Formula; Space group; Case; Method; Remark; ΔEf [eV]
rhombohedral ScGaO₃ (scandium gallium oxide); R3; neutral Sc self-interstitial, 40-atom host supercell, chemical potentials taken from the elemental phases; r2SCAN; doubtful; 1.14
rhombohedral BaO₂F; R3m; neutral O vacancy (5-fold site), 32-atom host supercell, chemical potentials taken from the elemental phases; HSE06; doubtful: it includes the strain energy of another functional's geometry; -0.28
MgHfTi2O7; C2; neutral Ti vacancy, 33-atom cell, from the pure elements; r2SCAN; -; 16.21
Fe4Pt3Ni9; Cmmm; neutral Pt vacancy (site 1 of 2), 32-atom cell, from the pure elements; PET-OMat-S (machine-learned potential); -; 2.21
trigonal intermetallic Ag₃In₄Sn; P3m1; neutral In-on-Sn antisite defect, 32-atom host supercell, chemical potentials taken from the elemental phases; PBEsol; -; -0.05
tetragonal intermetallic Ti₂IrRh₉; P4/mmm; neutral Ti-on-Ir antisite defect, 48-atom host supercell, chemical potentials taken from the elemental phases; r2SCAN; doubtful; -2.81
TlSbSe2; P1; neutral Sb-on-Tl antisite (site 1 of 2), 32-atom cell, from the pure elements; LDA; doubtful: it includes the strain energy of another functional's geometry; 1.35
monoclinic InAl₂N₃ (indium aluminum nitride); Cc; neutral N vacancy (site 2 of 3), 36-atom host supercell, chemical potentials taken from the elemental phases; LDA; doubtful: it includes the strain energy of another functional's geometry; 4.79
orthorhombic WMoSeTe₃; Pmm2; neutral W vacancy (next to 2 Se and 4 Te), 24-atom host supercell, chemical potentials taken from the elemental phases; HSE06; doubtful: it includes the strain energy of another functional's geometry; 3.88
orthorhombic Ca₂VO₃ (calcium vanadium oxide); Immm; neutral vanadium-on-Ca antisite defect, 36-atom host supercell, chemical potentials taken from the elemental phases; r2SCAN+D3(BJ); -; 2.33
rhombohedral SnZrCl₆ (tin zirconium chloride); R3̄; neutral Zr vacancy, 32-atom host supercell, chemical potentials taken from the elemental phases; r2SCAN; doubtful: it includes the strain energy of another functional's geometry; 8.93
trigonal Ta₂MoSi₂C₅; P3m1; neutral Ta-on-Mo antisite defect, 40-atom host supercell, chemical potentials taken from the elemental phases; WC; doubtful: it includes the strain energy of another functional's geometry; -0.95
K2NbRuO6; Fm-3m; neutral Nb vacancy, 40-atom cell, from the pure elements; HSE06; doubtful: it includes the strain energy of another functional's geometry; 8.89
Pb2SnSeTe2; P1; neutral Te vacancy (site 2 of 4), 24-atom cell, from the pure elements; HSE06; doubtful: it includes the strain energy of another functional's geometry; 2.06
triclinic intermetallic Au₅Ag₄Zn₄; P1̄; neutral Ag vacancy, 26-atom host supercell, chemical potentials taken from the elemental phases; MACE-MPA-0 (machine-learned potential); -; 0.52
rhombohedral Ca₂LaTaO₆ (calcium lanthanum tantalum oxide); R3̄; neutral O vacancy, 30-atom host supercell, chemical potentials taken from the elemental phases; r2SCAN+D3(BJ)-ATM; -; 6.97
tetragonal Sc₅Se₄S; I4/m; neutral S-on-Se antisite defect, 30-atom host supercell, chemical potentials taken from the elemental phases; HSE06; doubtful: it includes the strain energy of another functional's geometry; -0.40
triclinic intermetallic Rh₂Cu₅; P1̄; neutral Rh vacancy, 28-atom cell, Cu-rich growth conditions; PET-MAD-S 1.6 (machine-learned potential); -; 1.30
rhombohedral BaMgS₂O₈; R3̄; neutral Mg vacancy, 48-atom host supercell, chemical potentials taken from the elemental phases; PBEsol; -; 10.29
rhombohedral intermetallic BaCaCuAl; R3m; neutral Al vacancy, 28-atom host supercell, chemical potentials taken from the elemental phases; TM; doubtful: it includes the strain energy of another functional's geometry; 1.08
LiLa2CuO2S2; P-4m2; neutral Cu vacancy, 32-atom cell, from the pure elements; PBEsol; -; 1.00
cubic intermetallic NiAl₇; Fm3̄m; neutral Ni vacancy, 64-atom cell, Al-rich growth conditions; PBEsol; -; 0.57
Ca2Ir4Ga3Sn; P-4m2; neutral Ca-on-Ga antisite (4-fold site), 30-atom cell, from the pure elements; SevenNet-0 (machine-learned potential); -; -0.23
triclinic TaWS₃Te; P1; neutral W-on-S antisite defect (site 5 of 6), 24-atom host supercell, chemical potentials taken from the elemental phases; r2SCAN+rVV10; -; 4.52